Calculated properties

r²SCAN+rVV10 gives an N atom (bonded to 2 C) of intact adsorbed 1,2,4-triazole on monoclinic ZrO2(-111) hydroxylated to 4.5 bridged OH groups/nm² (coverage 0.75 per nm²) a d_min(N–C) of 1.33 Å, a d_max(N–C) of 1.35 Å and a vertical position with respect to the top non-H surface atom prior to adsorption of 3.0 Å.

r²SCAN+rVV10 gives an N atom (in C4H12N2Ti; bonded to 2 C and Ti, and to Mo of the surface) of the adsorbed product of the step Ti(NMe2)3* → Ti(NMe2)2* + NMe2* (earlier: Ti(NMe2)4 dissociates at its bond to NMe2) on clean Mo(110) (coverage 0.89 per nm²) (remark: the product may have lower forms) a d_min(N–C) of 1.46 Å, a d_max(N–C) of 1.47 Å, a N–Ti bond length of 2.05 Å, a r(N_ads–Mo_surf) of 2.25 Å and a vertical position with respect to the top non-H surface atom prior to adsorption of 2.4 Å.